{"compound": "HfZrO4 (hafnium zirconium oxide)", "space_group": "Pc, no. 7", "system": "Ta_{Hf}–Sr_{Hf} center, spin-1/2 center of approximate C1 symmetry in the 0 charge state, polar o-phase, Hf and Zr ordered on alternate (001) planes", "method": "PBEsol on HSE06 geometries", "remark": "this charge is never the stable one", "net spin on all the Hf atoms [electrons]": -0.01, "net spin on all the O atoms [electrons]": 0.99, "net spin on all the Sr atoms [electrons]": 0.02, "net spin on all the Ta atoms [electrons]": 0.00, "net spin on all the Zr atoms [electrons]": 0.00}
{"compound": "amorphous In-Ga-Zn-O (In:Ga:Zn = 2:1:3)", "system": "O atom (bonded to 1 In, 1 Ga and 2 Zn; 3.21 Å from the defect) at an O vacancy (charge 0; the missing O was bonded to 2 In, 1 Ga and 1 Zn; nearest metals In at 2.3 Å, In at 2.4 Å, Zn at 2.5 Å, Ga at 3.0 Å and Zn at 3.2 Å)", "method": "DFT (r2SCAN)", "remark": "such values missed their lab check; a learned potential made the glass", "quadrupole coupling C_Q of ¹⁷O [MHz]": -3.36, "field-gradient asymmetry η": 0.34}
{"compound": "cubic Si", "space_group": "Fd-3m, no. 227", "system": "Hf dopant on the Si lattice site at the positive (interstitial) Frank partial, Burgers vector 1/3⟨111⟩, line along ⟨110⟩, fault plane (111), core structure: 5/7 ring, with every atom fourfold, one defect per 15.4 Å of line", "method": "DFT (r2SCAN)", "remark": "this method missed its lab check", "binding energy to the dislocation (positive if they attract, charge 0) [eV]": 2.15}
{"compound": "dissociation of adsorbed MoO2Br2 into adsorbed MoO2Br and Br on the Mo-covered, Si-terminated Mo3Si(110) surface (17.7 Mo nm⁻²)", "system": "lateral cell area: 1.35 nm²", "method": "r²SCAN+rVV10//rev-vdW-DF2", "remark": "the same calculation in rev-vdW-DF2 missed its lab check on clean surfaces' barriers; it may split as it lands", "activation barrier from the adsorbed reactant [eV]": 0.06}
{"compound": "amorphous In-Ga-Zn-O (In:Ga:Zn = 1:1:2)", "system": "O atom (of a hydroxyl; neighbours Zn at 1.98 Å (which has 5 O), Zn at 2.05 Å (4 O), In at 2.33 Å (6 O); H at 1.002 Å; 1.0 Å from the defect) at interstitial H (charge +1; as a hydroxyl; nearest metals Zn at 2.2 Å, Zn at 2.4 Å, Zn at 2.5 Å, Ga at 2.5 Å and In at 2.7 Å)", "method": "r²SCAN with half a core hole", "remark": "such values missed their lab check; a learned potential made the glass", "shift of the onset of the O K-edge absorption (relative to the same atom without the defect) [eV]": 1.99, "shift of the centroid of the O K-edge absorption (relative to the same atom without the defect) [eV]": 1.16}
{"compound": "gaseous SeO2(OH)2", "system": "name: dihydroxodioxoselenium", "method": "binary-encounter-Bethe (BEB) theory on G0W0 levels//ωB97X-D3(BJ)", "remark": "not checked against measurements", "electron-impact ionization rate coefficient (Maxwellian electrons, kT = 2 eV) [m³/s]": 7.3e-17, "electron-impact ionization rate coefficient (Maxwellian electrons, kT = 3 eV) [m³/s]": 8.9e-16, "electron-impact ionization rate coefficient (Maxwellian electrons, kT = 5 eV) [m³/s]": 7.8e-15, "electron-impact ionization rate coefficient (Maxwellian electrons, kT = 10 eV) [m³/s]": 5.1e-14}
{"compound": "amorphous InGaZnO4 of low density (5.24 g/cm³)", "system": "O atom (bonded to 2 In and 1 Ga; 3.76 Å from the defect) at an O vacancy with one H 4.2 Å away (charge -1; as H on metal; the missing O was bonded to 2 In and 1 Zn; the metals nearest to the vacant site are In at 1.6 Å, In at 1.8 Å, Zn at 2.2 Å, Zn at 2.6 Å and In at 3.4 Å)", "method": "HSE06 on r²SCAN geometries", "remark": "such values missed their lab check; a learned potential made the glass; metals trap two of the electrons, and in HSE06 such forms are almost never as stable as charge +1", "quadrupole coupling C_Q of ¹⁷O [MHz]": 6.78}
{"compound": "gaseous OsI3", "system": "name: osmium triiodide", "method": "binary-encounter-Bethe (BEB) theory on G0W0 levels//ωB97X-D3(BJ)", "remark": "not checked against measurements", "electron-impact ionization rate coefficient (Maxwellian electrons, kT = 2 eV) [m³/s]": 1.4e-15, "electron-impact ionization rate coefficient (Maxwellian electrons, kT = 3 eV) [m³/s]": 9.5e-15, "electron-impact ionization rate coefficient (Maxwellian electrons, kT = 5 eV) [m³/s]": 5e-14, "electron-impact ionization rate coefficient (Maxwellian electrons, kT = 10 eV) [m³/s]": 2.1e-13}